formula, system, theory, remark, log10(kf/s⁻¹) at 100 °C starting from the adsorbed pre-reaction complex, log10(kf/s⁻¹) at 200 °C starting from the adsorbed pre-reaction complex, log10(kf/s⁻¹) at 300 °C starting from the adsorbed pre-reaction complex, log10(kf/s⁻¹) at 400 °C starting from the adsorbed pre-reaction complex
(101) face of α-cristobalite (SiO2) bearing 4.9 single silanols (≡Si–OH) per square nanometre, "reaction O-GaMe2* + OH → O-GaMe(CH2)* + H2O (hydrogen abstraction by a radical; following O-H* + GaMe3 → O-GaMe2* + CH4; the grafted Ga is bonded to one O and one OH of the surface), 1.63 nm² surface cell", transition-state theory on r2SCAN+rVV10, not checked against measurements; a lower path may exist; depends by tenths of an eV on whether the radical is hydrogen-bonded; depends on whether the radical takes a hydrogen bond; the saddle may be that of another motion, 9.3, 10.3, 11.0, 11.5